First-principles data

Y₂Cr₂In [Cmmm]
functional: HSE
theoretical bandgap: 0.00 eV

Na2NiCuAs2 [P-6m2]
functional: HSE
theoretical bandgap: 0.00 eV